| formula | symmetry | theory | reflectivity at 450 nm [%] | reflectivity at 550 nm [%] | reflectivity at 633 nm [%] | reflectivity at 650 nm [%] |
|---|---|---|---|---|---|---|
| tetragonal intermetallic YAgAl$_{3}$ | I$\bar{4}$m2, tetragonal | r²SCAN | 54 | 55 | 53 | 54 |
| tetragonal Hf$_{2}$Ni$_{2}$Pd$_{2}$InAl | P$\bar{4}$m2, tetragonal | r²SCAN | 41 | 42 | 42 | 42 |
| tetragonal ordered CaGa$_{1.5}$Al$_{2.5}$ | P$\bar{4}$m2, tetragonal | r²SCAN | 64 | 60 | 60 | 59 |
| YSc5As6 | C2/m | r²SCAN | 40 | 41 | 42 | 42 |
| monoclinic intermetallic La$_{3}$Mg$_{2}$Ag$_{4}$ | C2/m, monoclinic | r²SCAN | 52 | 63 | 67 | 68 |
| rhombohedral YNi$_{12}$B$_{6}$ (yttrium nickel boride) | R$\bar{3}$m, rhombohedral | r²SCAN | 47 | 54 | 58 | 59 |
| LaAg5Al7 | Imm2 | r²SCAN | 65 | 63 | 64 | 64 |
| Zr6AgIn | Pm-3 | r²SCAN | 61 | 63 | 72 | 71 |
| Ba2PdSn | R3m | r2SCAN+rVV10 | 31 | 46 | 49 | 50 |
| V2AuSn | I4/mmm | r²SCAN | 52 | 51 | 51 | 50 |
| tetragonal SrRuIrSi$_{2}$ (strontium ruthenium iridium silicide) | I$\bar{4}$m2, tetragonal | r²SCAN | 35 | 44 | 44 | 44 |
| cubic intermetallic BaSrPdAu | F$\bar{4}$3m, cubic | r²SCAN | 53 | 47 | 49 | 49 |
| tetragonal intermetallic La$_{3}$RuPd$_{2}$ | P4/mmm, tetragonal | r²SCAN | 50 | 54 | 56 | 56 |
| cubic intermetallic LaPd$_{4}$Bi | F$\bar{4}$3m, cubic | r²SCAN | 52 | 51 | 51 | 50 |
| orthorhombic intermetallic Mo$_{2}$Ni$_{6}$Ir | Fmmm, orthorhombic | r²SCAN | 66 | 65 | 64 | 64 |
| Mg2RhBi2 | I41/amd | r2SCAN+rVV10 | 48 | 59 | 61 | 61 |